r2SCAN+rVV10 gives S5SeW2Zr (space group Cm) (at 3 GPa) a unit-cell edge length a of 13.07 Å, a lattice parameter b of 3.308 Å, a lattice constant c of 8.341 Å, a mass per unit volume of 6.772 g/cm3, an average nearest-neighbour interatomic distance of 2.444 Å and a minimum first-shell distance around Zr of 2.452 Å.

SCAN0 predicts that BaV2O6 (space group C2/m) has a computed energy band gap of 5.4 eV.

HLE16 gives Cs3Rb5S4 (space group Pm) a ⟨ε∞⟩ of 2.847 and a long-wavelength index of refraction (isotropic average) of 1.687.

r2SCAN meta-GGA gives ordered Mg0.4Zn0.6O (space group I-4m2) an orientation-averaged phonon thermal conductivity at room temperature of 29.14 W m-1 K-1, a lattice contribution to the thermal conductivity normal to the c axis at room temperature of 33.74 W m-1 K-1 and an isotopically pure lattice thermal conductivity κ_pure at room temperature, averaged over x, y and z of 31.29 W m-1 K-1.

M08-SO gives Cd3HgS2Te2 (space group R3m) a computed minimum direct band gap of 1.935 eV.

HSE06+D3(BJ) gives ordered Cd0.25Hg0.75O (space group Pm) (+2% biaxial strain in the (010) plane, other dimensions held) (remark: without LO-TO splitting) an ω_max(Γ) of 612 cm^-1.

HSE12 predicts that Ir3Zn (space group P-6m2) has a volume of 14 Å^3/atom.

PET-OMat-S (machine-learned potential) gives Ca2La2Ru (space group P4/mmm) a shear modulus (VRH average) of 14.95 GPa, an E_Hill of 39.32 GPa, an elastic constant C11 of 57.60 GPa, an elastic constant C12 of 38.82 GPa, an elastic constant C13 of 19.20 GPa and an elastic constant C33 of 53.87 GPa.

HSE06 hybrid DFT predicts that AuPt4 (space group I4/m) (remark: doubtful: it relaxed to a cell whose proportions differ from the given one's by over 8%) has a volume of 16 Å^3/atom.

HSE06 hybrid DFT gives CrFeV4 (space group P4/mmm) (+2% biaxial strain in the (001) plane, other dimensions held) (remark: without LO-TO splitting) an ω_max(Γ) of 357 cm^-1.

DFT (PBEsol) predicts that GeO4Sr2 (space group Ama2) has a lowest Γ-point phonon frequency excluding acoustic modes (imaginary reported as negative) of 66.92 cm^-1, a ⟨ε∞⟩ of 3.456 and a long-wavelength index of refraction (isotropic average) of 1.859.

optPBE-vdW gives RhY (space group P6_3/mmc) a mean density of states in a window of roughly ±0.2 eV centred on EF of 0.447 states/eV per atom, a Fermi-surface average of vF of 4.458 10⁵ m/s, a ħω_p (directional average) of 3.562 eV, an ab-plane unscreened plasma frequency of 3.493 eV, a c-axis Drude plasma frequency of 3.698 eV and a product of resistivity and electron mean free path, averaged over directions of 19.32 10⁻¹⁶ Ω m².